First-principles data

Calculations on BaSr2CdSb2O (I4mm) with SCAN yield a DOS within ~0.2 eV of EF of 0.166 states/eV per atom.
Calculations on TiNbRh6Pb4 (Cmmm) with HISS+SOC yield a computed band gap Eg of 0.00 eV.